| compound | symmetry | system | method | remark | result |
|---|---|---|---|---|---|
| nickel monoaluminide | Pm-3m | N at a vacancy of Ni near Ni on Al's site | DFT (PBEsol) | not checked against measurements | E_f − E_f,min for N sites, Ni-rich limit bounded by zero native defect formation energy 0.02 eV; E_f − E_f,min for N sites, Al-rich limit bounded by zero native defect formation energy 1.95 eV; ΔE_f relative to the most stable N site (midpoint chemical potentials) 0.95 eV |
| Al3V | I4/mmm | interstitial N next to a vacancy of V, D022 structure | RPBE | not checked against measurements | E_f − E_f,min for N sites, Al-rich limit bounded by zero native defect formation energy 0.00 eV; E_f − E_f,min for N sites, V-rich limit bounded by zero native defect formation energy 1.38 eV; ΔE_f relative to the most stable N site (midpoint chemical potentials) 0.33 eV |
| Al3Cu2 | P-3m1 | off-center N on the Cu site | DFT (PBEsol) | not checked against measurements; a lower pair with a displaced host atom isn't counted | E_f − E_f,min for N sites, Cu-rich limit bounded by zero native defect formation energy 0.09 eV |
| Ni5Al3 | Cmmm | interstitial N next to a vacancy of Ni, vacancy on the 4e Ni site, with the a axis shorter than b | RPBE | not checked against measurements | E_f − E_f,min for N sites, Ni-rich limit bounded by zero native defect formation energy 0.43 eV; E_f − E_f,min for N sites, Al-rich limit bounded by zero native defect formation energy 0.11 eV; ΔE_f relative to the most stable N site (midpoint chemical potentials) 0.27 eV |